Computed values

Formula & Space group & Case & Theory & Remark & ΔE_sub [eV] \\
\hline
BaGaP2O8 & C2/m & S substituting for P, 1 in 8 & DFT (r2SCAN) & - & 1.2 \\
SnPtHf₆ & Pm3̄ & Au-for-Pt substitution (Au(Pt)), 1 in 4 & hybrid DFT (HSE06) & doubtful: it includes the strain energy of another functional's geometry & 1.1 \\
hexagonal WSi2 & P6222 & Y substituting for W, 1 in 9 & BEEF-vdW & doubtful: it includes the strain energy of another functional's geometry & 1.0 \\
ZnCuNiSr & R3m & Pt-for-Ni substitution (Pt(Ni)), 1 in 8 & WC & doubtful: it includes the strain energy of another functional's geometry & -1.4 \\
InAgZr₆ & Pm3̄ & Ga-for-In substitution (Ga(In)), 1 in 4 & SCAN+rVV10 & doubtful: it includes the strain energy of another functional's geometry & -0.1 \\
Cu₂Au₃Zr₃ & P6̄2m & Sc-for-Zr substitution (Sc(Zr)), 1 in 9 & PET-OMAD-S (machine-learned potential) & - & -0.4 \\
chalcopyrite zinc tin diarsenide & I4̄2d & Mg-for-Zn substitution (Mg(Zn)), 1 in 8 & r²SCAN+rVV10 & - & -0.5 \\
CrB-type nickel monoboride & - & F-for-B substitution (F(B)), 1 in 12 & r²SCAN-L & doubtful: it includes the strain energy of another functional's geometry & 0.3 \\
Ga₂Co & P2₁/m & Cd-for-Ga substitution (Cd(Ga)) (11-fold site), 1 in 24 & DFT (PBEsol) & - & 0.9 \\
PbO₂ (plumbic oxide) & Pnma & Mn-for-Pb substitution (Mn(Pb)), 1 in 8 & DFT (PBEsol) & - & -1.8 \\
PbSe₂ (lead diselenide) & I4/mcm & As-for-Se substitution (As(Se)), 1 in 16 & DFT (r2SCAN) & doubtful & 0.8 \\
Ir₃Mo & P6₃/mmc & Lu-for-Mo substitution (Lu(Mo)), 1 in 6 & rMS-RPBEl & - & -0.6 \\
MgNi2 & Fd-3m & Ag substituting for Ni, 1 in 16 & DFT (r2SCAN) & - & 0.8 \\
NiSi & Pmmn & Mo substituting for Ni, 1 in 16 & DFT (PBEsol) & - & 1.0 \\
AlIn₃As₂Sb₂ & P3m1 & Se-for-Sb substitution (Se(Sb)) (site 2 of 2), 1 in 8 & AM05 & doubtful: it includes the strain energy of another functional's geometry & -0.5 \\
BiAu₂Sr₂ & P4/mbm & In-for-Au substitution (In(Au)), 1 in 12 & DFT (PBEsol) & - & 0.7 \\
La₆GeTe₃S₂ & C2/m & I-for-Te substitution (I(Te)) (site 2 of 2), 1 in 9 & DFT (LDA) & doubtful: it includes the strain energy of another functional's geometry & 0.2 \\
Ba₂H₂O₂ClI & P3m1 & Se-for-Cl substitution (Se(Cl)), 1 in 4 & DFT (PBEsol) & - & 3.4 \\
SnIr₂La₅ & Fmmm & Pb-for-Sn substitution (Pb(Sn)), 1 in 4 & PET-MAD-S 1.6 (machine-learned potential) & - & 0.2 \\
h-BN & P63/mmc & Zn substituting for B, 1 in 24 & DFT (r2SCAN) & doubtful: it includes the strain energy of another functional's geometry & 6.7 \\
PtTeCl₂ & P2₁/m & Bi-for-Pt substitution (Bi(Pt)), 1 in 8 & r²SCAN+rVV10 & - & 0.3 \\
Al₈CoHf₂ & Cmmm & Pb-for-Al substitution (Pb(Al)) (site 1 of 3), 1 in 24 & r²SCAN+rVV10 & - & 2.0 \\
D03 Fe3Ga & Fm-3m & Hg substituting for Ga, 1 in 8 & SevenNet-0 (machine-learned potential) & - & 2.2 \\
Ga4GeSb2Se & I-42m & Bi substituting for Sb, 1 in 10 & DFT (PBEsol) & - & 0.5 \\
MoCS & Cmc2₁ & P-for-S substitution (P(S)), 1 in 12 & PET-OMAD-S (machine-learned potential) & - & -0.6 \\
HgCd₃Mg₂Te₆ & P4̄m2 & Bi-for-Mg substitution (Bi(Mg)), 1 in 8 & hybrid DFT (HSE06) & doubtful: it includes the strain energy of another functional's geometry & 3.4 \\
Cu & Fm-3m & Bi substituting for Cu, 1 in 27 & PET-OMat-S (machine-learned potential) & - & 1.6 \\
CoSnF6 & R-3 & Cu substituting for Co, 1 in 4 & DFT (r2SCAN) & doubtful: the run may have ended in a false, metastable or unconverged electronic or spin state & 1.7 \\
In4AlP4As & I-4m2 & Zn substituting for Al, 1 in 5 & hybrid DFT (HSE06) & - & 1.7 \\
Al₂Ti₅C₂N & R3̄m & Nb-for-Ti substitution (Nb(Ti)) (next to 3 C), 1 in 20 & DFT (PBEsol) & - & 0.3 \\
orthorhombic strontium tin oxide & Pnma & Na-for-Sr substitution (Na(Sr)), 1 in 8 & PBEsol+D3 & doubtful: it includes the strain energy of another functional's geometry & 5.1 \\
Ni₃RuLa₂As₄ & C222 & P-for-As substitution (P(As)) (site 2 of 3), 1 in 12 & DFT (PBEsol) & - & -0.5 \\